According to SevenNet-l3i5 (machine-learned potential), ordered Sn0.5Ge0.5InN2 (space group I-42m) has a lowest optical phonon at the zone centre (negative if imaginary) of 81.60 cm⁻¹.
At the r²SCAN+rVV10 level, PbBi2S4 (space group R-3m) shows a lowest optical phonon at the zone centre (negative if imaginary) of 31.12 cm⁻¹.
At the HSE06 level, Fr2MoOBr5 (space group I4mm) (lattice parameters set to Fr2MoOCl5 values) shows a lowest optical phonon at the zone centre (negative if imaginary) of 17.65 cm⁻¹.
At the SevenNet-l3i5+D3(BJ) (machine-learned potential) level, TlCl2Br (space group Cm) (P = 4.5 GPa) shows a lowest optical phonon at the zone centre (negative if imaginary) of 31.98 cm⁻¹.